amorphous InGaZnO4 (cooled at 3 K/ps), Zn atom (bonded to 4 O; to 5 O without the defect; 2.79 Å from the defect) at an O vacancy (charge 0; the missing O was bonded to 1 In, 1 Ga and 1 Zn; nearest metals In at 1.7 Å, Zn at 2.0 Å, Ga at 2.1 Å, Zn at 2.8 Å and Ga at 3.1 Å) | DFT (r2SCAN) (remark: such values missed their lab check; a learned potential made the glass; it may ionize in a larger cell) | ⁶⁷Zn NMR quadrupolar coupling parameter C_Q 20.0 MHz | asymmetry η$_{Q}$ of the quadrupole coupling tensor 0.73
hexagonal BN, ruthenium at an interstitial site | DD-RSH-CAM (remark: a lower state may be missing; this method missed its lab check on levels) | zero-phonon energy for hole capture at a centre of charge 0 3.44 eV | lattice relaxation energy for hole capture by the 0 charge state 0.81 eV | average phonon energy ⟨ħω⟩ for hole trapping at a defect of charge 0 95 meV | lower bound on the HR factor for hole capture at charge 0 8.6 | classical barrier for nonradiative hole capture in charge state 0 2.12 eV | emission maximum assuming radiative hole capture by a center of charge 0 2.62 eV
zinc-blende Ge$_{0.5}$Si$_{0.5}$, silicon-site gold, ordered structure, -1 charge state, defect concentration 1×10²⁰ cm⁻³, electron-phonon scattering neglected | HSE06 (partly with r2SCAN force constants) + T-matrix and Boltzmann transport (remark: the same calculation in r2SCAN missed its lab check on dopants that give free carriers; rough, as its electronic state depends on the k-points; the real, disordered material conducts heat much less well; the force constants are rough) | reduction in lattice thermal conductivity at room temperature 79 % | defect-induced thermal resistivity at room temperature 29 m K/kW
alpha-quartz SiO$_{2}$, pair made of silicon-site gallium and hydrogen at an interstitial site, charge +1, spin 1/2, about C1 symmetry, nucleus: O with 1 Si at 1.60 Å and 1 Ga at 1.74 Å, 3.01 Å from the atom with the most spin | r2SCAN on HSE06 geometries (remark: HSE06, which gave the structure, may spread the hole too far; in a test radical the isotropic part was over 25% off the all-electron value) | Fermi contact hyperfine coupling a$_{iso}$ of ¹⁷O -6.39 MHz | anisotropic ¹⁷O hyperfine coupling constant b (A∥ = a + 2b) -14.3 MHz
decomposition of surface-bound NH$_{3}$ to surface-bound NH$_{2}$ and H on Mo(110) with 2.7 coadsorbed CH$_{2}$CHCH$_{2}$ per nm², 1.12 nm² of surface per periodic cell | harmonic transition-state theory on rev-vdW-DF2 (remark: this method missed its lab check on clean surfaces' barriers; the barrier may be too high, as the path starts above the reactants' lowest state; any barrier to entering the layer is left out) | log10 of the probability of reaction per impinging gas molecule at 300 °C, provided the layer does not block it -2.2
B3-type Al$_{0.75}$Sc$_{0.25}$N with In at 2.08% cation-site occupancy, relaxed lattice parameters and positions (zero stress), one Al$_{35}$Sc$_{12}$InN$_{48}$ SQS, no configurational averaging | r2SCAN+rVV10 (remark: not checked against measurements) | a-axis lattice constant 4.502 Å
adsorbate-free Ru(0001), surface Ru atom (bonded to 9 Ru, and to Cl and Al of the adsorbate; level with the adsorbate-free surface's top heavy atom) beside intact adsorbed AlMe2Cl, surface coverage 0.99 nm⁻² | PBEsol ΔSCF on r2SCAN+rVV10 geometries (remark: its lab check passed, but had no case like this; at best metastable, as a reacted form is lower) | Ru 3d5/2 BE (vs. E$_{F}$, one-point calibration to experiment) 279.74 eV | E$_{B}$(Ru 3d5/2) − E$_{B}$(substrate Ru 3d5/2) -0.25 eV
D024 ZrPd3 (P63/mmc), r2SCAN structure | LAK | product of bulk resistivity and electron mean free path for current along a, with constant mean free path 39.1 ×10⁻¹⁶ Ω m² | ρ₀λ product along c (constant mean free path approximation) 23.7 ×10⁻¹⁶ Ω m² | ρλ (constant λ, from direction-averaged σ) 32.1 ×10⁻¹⁶ Ω m²
amorphous Al$_{2}$O$_{3}$ film surface with an areal OH density of 7.2/nm², reaction O-H* + MoCp2H2 → O-MoH2(C5H5)* + CpH (MoCp2H2 = bis(cyclopentadienyl)dihydridomolybdenum) at a full inhibitor layer of (dimethylamino)trimethylsilane (bound by SiMe3(NMe2) + H* → SiC3H9* + C2H7N; 2.7 per nm²), less one molecule per cell,, cell footprint 1.11 nm² | ωB97M-V//r2SCAN+rVV10 (remark: not checked against measurements; one patch of a glass that a learned potential made; the slab has a lower form) | E$_{TS}$ relative to the separated reactants 1.66 eV | reaction barrier from the adsorbed state 2.66 eV | transition-state energy difference between the inhibited and uninhibited surfaces (inhibited − uninhibited, each at its best site) 0.73 eV | reaction energy with the products still adsorbed, referenced to the separated reactants 0.73 eV | overall reaction energy, separated reactants to separated products 0.72 eV
NiSi (#62), silicon-site germanium | DFT (r2SCAN) | Ω$_{rel}$ (supercell size: 192 sites) 2.7 Å³ | d$_{min}$(defect–Ni) 2.31 Å | net atomic charge of the Ge defect atom from Bader analysis 0.20 e
partially F-substituted Si(110):H (one H per top Si atom, 4.8 H nm⁻² exchanged for F), simulation cell with a 1.25 nm² cross-section parallel to the surface | r2SCAN+rVV10 (remark: from a provisional projection) | ICOHP(F-Si), mean for added F bonded to 1 Si -7.92 eV | average F–Si ICOBI of added F atoms coordinated to 1 Si 0.65
aqueous ligand substitution [SiO(OH)$_{3}$]⁻ + C$_{6}$H$_{8}$O$_{7}$ → [Si(C$_{6}$H$_{6}$O$_{7}$)(OH)$_{3}$]⁻ + H$_{2}$O, ligand, in any protonation state: citrate | LC-ωPBE-D3(BJ)/SMD//B3LYP-D4 with no outer waters (remark: not checked against measurements, and ωB97M-V/SMD's mean absolute error on binding constants is 8.1 log units) | log10(K$_{eq}$) at T = 25 °C 11.9
O vacancy with added N near the amorphous SiO$_{2}$/amorphous InGaZnO$_{4}$ interface, in the amorphous InGaZnO$_{4}$, 1.2 Å away from interface 2 | hybrid DFT (HSE06) (remark: one site in one model; not checked against measurements) | E$_{bind}$ of N (isolated-atom reference, positive = stable against loss of the atom), same charge 0 with and without the atom 3.66 eV | detachment energy of nitrogen as a free atom when the Fermi level lies at the conduction band edge of amorphous InGaZnO$_{4}$ 4.98 eV
polar orthorhombic (Pca21) ZrO2 with Ba on 3.12% of the cation sites and compensating vacancies on 1.56% of the O sites, (111) film at +3% biaxial strain, one quasi-random Zr31BaO63 cell, uniform polarization reversal with oxygen crossing the cation planes, through Pbcm | r2SCAN+rVV10 (remark: not checked against measurements) | polarisation switching barrier 149.0 meV per formula unit | relative energy of the reversed state (initial state = 0, dopants not redistributed) 1.1 meV per formula unit | c-axis spontaneous polarization, half the polarization change on switching 72.8 μC/cm² | projection of the spontaneous electric polarisation onto the film normal 40.9 μC/cm²
gaseous HfCpBr2, name: dibromo(cyclopentadienyl)hafnium | ωB97M-V//ωB97X-D3(BJ) | E(cation, optimized) − E(cation, neutral geometry) -0.09 eV
Ti(OH)$_{4}$(H$_{2}$O)$_{2}$(aq) + H⁺ + C$_{2}$F$_{3}$O$_{2}$⁻ = TiO(C$_{2}$F$_{3}$O$_{2}$)(OH)(H$_{2}$O)$_{3}$(aq) + H$_{2}$O, ligand, in any protonation state: trifluoroacetate | r2SCAN-D4/SMD//B3LYP-D4 with 12 explicit outer waters (remark: not checked against measurements, and ωB97M-V/SMD's mean absolute error on binding constants is 1.8 log units) | log10(K$_{eq}$) at T = 25 °C 5.1